Computed values

We ran PET-MAD, on structures that it relaxed and DFT didn't on the (1 0 0) facet of InNi<sub>4</sub>Y (F-43m) (remark: on (100), nearest to Ni) and found that its energy barrier for NH<sub>3</sub>(ads) dissociation from a machine learning force field (MLFF), with structures optimised by the same model is 0.80 eV, its energy of the NH<sub>3</sub> dissociation transition state, optimised and evaluated with a machine-learned interatomic potential is -0.28 eV and its E<sub>ads</sub>(dissociated NH<sub>3</sub>, adjacent fragments, MLIP//MLIP) is -1.29 eV.
We ran PET-MAD, on structures that it relaxed and DFT didn't on the (100) surface of Sr3LaAs2Te (C2) (remark: on (100), N next to La and Sr, H to Sr) and found that its energy barrier for NH<sub>3</sub>(ads) dissociation from a machine learning force field (MLFF), with structures optimised by the same model is 0.72 eV, its energy of the NH<sub>3</sub> dissociation transition state, optimised and evaluated with a machine-learned interatomic potential is -0.27 eV and its E<sub>ads</sub>(dissociated NH<sub>3</sub>, adjacent fragments, MLIP//MLIP) is -2.84 eV.
When the (1 1 2) facet of Al<sub>2</sub>FeNi<sub>4</sub>Ti (P4/mmm) is calculated with PET-MAD, on structures that it relaxed and DFT didn't (remark: on (112), N next to Ti, H to Fe and Ni), the energy barrier for NH<sub>3</sub>(ads) dissociation from a machine learning force field (MLFF), with structures optimised by the same model is 1.01 eV, the energy of the NH<sub>3</sub> dissociation transition state, optimised and evaluated with a machine-learned interatomic potential is -0.24 eV and the E<sub>ads</sub>(dissociated NH<sub>3</sub>, adjacent fragments, MLIP//MLIP) is -1.38 eV.